Formula & System & Theory & Remark & Result \\
\hline
amorphous SiO₂ with 4.1 OH per 100 Å² of surface & reaction O-H* + HfCl4 → O-HfCl3* + HCl at a full inhibitor layer of (dimethylamino)dimethyl(octyl)silane (bound by SiMe2(nOct)(NMe2) + H* → SiC10H23* + C2H7N; 2.8 per nm²), less one molecule per cell,, 1.45 nm² cell, gas at 10 Pa & transition-state theory on optB88-vdW//r²SCAN+rVV10 & not checked against measurements; an unconfirmed saddle; one patch of a glass that a learned potential made; the reference layer relaxed to a lower form; the slab has a lower form; with estimated vibrations & Arrhenius activation energy of the reaction from the adsorbed state at 250 °C 0.79 eV; log10 of the forward rate constant from the adsorbed state (s⁻¹) at 250 °C 5.5; base-10 logarithm of the reverse rate coefficient in s⁻¹ at 250 °C 12.1; log10 of the reactive sticking coefficient at 250 °C -2.8 \\
bare amorphous HfO₂ surface & reaction Ru(tmm)(CO)3 → Ru(tmm)(CO)2* + CO (Ru(tmm)(CO)3 = tricarbonyl(trimethylenemethane)ruthenium) at a full inhibitor layer of aniline (bound by aniline → C6H6N* + H*; 1.7 per nm²), 1.19 nm² cell, gas at 10 Pa & transition-state theory on r²SCAN+rVV10 & not checked against measurements; an unconfirmed saddle; one patch of a glass that a learned potential made; with estimated vibrations & log10(net TOF / s⁻¹) at 150 °C, without competing reactions -15.5; log10(net TOF / s⁻¹) at 250 °C, without competing reactions -12.7; log10(net TOF / s⁻¹) at 350 °C, without competing reactions -10.8 \\
bare TiN(100) & reaction RuCpEt(CO)2 → Ru(C5H5)(CO)2* + Et* (RuCpEt(CO)2 = dicarbonyl(cyclopentadienyl)(ethyl)ruthenium) at a full inhibitor layer of butanethiol (bound by BuSH → C4H9S* + ½ H2; 5.6 per nm²), less one molecule per cell,, 1.78 nm² cell, gas at 10 Pa & transition-state theory on r²SCAN+rVV10 & not checked against measurements; from a constrained structure, not a true saddle; its electronic state is in doubt; the inhibitors move aside, over an unknown barrier; the reference layer relaxed to a lower form; with estimated vibrations & log10 of the frequency factor for reaction of the adsorbed molecule in s⁻¹ at 250 °C 13.7; log10 of the forward rate constant from the adsorbed state (s⁻¹) at 250 °C -23.1 \\
fluorine-functionalized amorphous Al₂O₃ at a coverage of 7.2 F/nm² & reaction F* + MoCl5 → Cl* + MoFCl4, 1.11 nm² cell & r²SCAN+rVV10 & this method missed its lab check on barriers; one patch of a glass that a learned potential made; other bonds change too; the slab has a lower form & ΔE‡ relative to the separated reactants -1.28 eV \\